At the r²SCAN level, the (010) surface of Cd15PdTe15 (Pmn21) shows an ionization potential of 4.95 eV.

According to r²SCAN, hexagonal La5O13Si3 (P63/m, hexagonal) has a largest atomic moment of 0.17 μB, a magnetisation of 0.00 T and a lead of parallel spins over the best other order of -2 meV per magnetic atom.